Simulation summary

With r²SCAN, we obtain for Ag<sub>2</sub>B<sub>2</sub>SeTe<sub>3</sub> [#5] (+3% (001) biaxial strain, out-of-plane dimension fixed) a low-frequency dielectric constant of 12.2. With HSE06, we obtain for the scandium aluminum nitride ScAlN<sub>2</sub> [#12] a calculated electronic band gap of 1.91 eV. Calculations on MgZnS2 [R3m] (-1.5% biaxial strain in the (0001) plane) with HSE06 yield a calculated E<sub>g</sub> (direct) of 3.721 eV. Calculations on the V-Au compound VAu<sub>3</sub> [#139] with r²SCAN (remark: not the ground state) yield a ΔE<sub>f</sub> of -0.06 eV/atom.